At the PBEsol level, CdZn3SeTe3 (space group R3m) (remark: without LO-TO splitting) shows an ω_max(Γ) of 218 1/cm. At the BEEF-vdW level, Ba2SeH2 (space group P-3m1, no. 164) (remark: without LO-TO splitting) shows an ω_max(Γ) of 733 1/cm. According to MEAM (force field), aluminium nitride (+2.25% shear strain between [0001] and [1-100]) has a strain energy of 1.134 meV per atom and a shear stress τ of 1.544 GPa. At the PBEsol level, Ca2RbO6At (space group R-3, no. 148) (on the lattice of RbSr2O6At) shows a frequency of the lowest Γ-point optical mode (negative values denote imaginary frequencies) of 53.00 1/cm. At the PBEsol level, Zn3Zr (space group Pm-3m, no. 221) shows a frequency of the lowest Γ-point optical mode (negative values denote imaginary frequencies) of 111.0 1/cm. According to PBEsol, CuAuLu2Ge2 (space group P3m1, no. 156) (remark: doubtful) has a Drude plasma energy ħω_p along the c axis of 1.247 eV and an out-of-plane (c-axis) ρλ product of 133.1 10⁻¹⁶ Ω m². According to BEEF-vdW, CoLa2Ba (space group R3m, no. 160) has an electronic DOS in a window of about ±0.2 eV centered on the Fermi energy of 1.049 states/eV per atom and a Fermi velocity averaged over the Fermi surface of 2.665 10⁵ m/s. At the HSE06 level, BaCo2Ge2 (space group I4/mmm) (on the lattice of CaCo2Ge2) shows an electronic DOS in a window of about ±0.2 eV centered on the Fermi energy of 0.281 states/eV per atom. At the EAM (force field) level, D03 AlCu3 shows a frequency of the lowest Γ-point optical mode (negative values denote imaginary frequencies) of 224.1 1/cm. At the TPSSh level, TiGe3O8 (space group P2/m) shows a calculated lowest direct band-gap energy E_dir of 2.472 eV. According to r2SCAN+SOC, In4NAs2Bi (space group I-4, no. 82) has a calculated band-gap energy of 0.00 eV. At the HSE06 level, Al2ZnCo3 (space group P4/mmm, no. 123) shows a single-crystal elastic constant C33 of 321.4 GPa, a single-crystal elastic constant C44 of 155.1 GPa, a ν_VRH of 0.217, a longitudinal wave speed cL in a polycrystal of 7.103 km/s, a transverse elastic wave velocity in the polycrystal of 4.268 km/s and a Debye temperature from elastic wave velocities of 627.5 K.